Computed values

Bi2NiGeO6 [R3, #146]
functional: HSE06 hybrid DFT
computed E_g: 4.06 eV

TiNbO4 [Cmmm, #65]
functional: HSE06 hybrid DFT
computed E_g: 0.00 eV

ZnTeI [C2/m, #12]
functional: HSE06 hybrid DFT
computed E_g: 1.90 eV

C10H11ClO2 [P-1, #2]
functional: r2SCAN+rVV10
computed E_g: 3.22 eV

Ti4Ta2C3Sb3 [C2/c, #15]
functional: r2SCAN meta-GGA
computed E_g: 0.00 eV

SrCu3O4 [Pm-3n, #223]
functional: HSE06 hybrid DFT
computed E_g: 2.29 eV

CaLa2Ni4In2 [C2/m, #12]
functional: r2SCAN meta-GGA
computed E_g: 0.00 eV

YAuSnS3 [Cmcm, #63]
functional: HSE06 hybrid DFT
computed E_g: 1.39 eV

Cu2TeI4 [I4/m, #87]
functional: HSE06 hybrid DFT
computed E_g: 1.99 eV

Ba3In2TeO9 [P-3m1, #164]
functional: HSE06 hybrid DFT
computed E_g: 1.80 eV

Na3BiCd2O6 [C2/m, #12]
functional: HSE06 hybrid DFT
computed E_g: 2.36 eV

Li2Ni5O10 [C2/m, #12]
functional: HSE06 hybrid DFT
computed E_g: 2.25 eV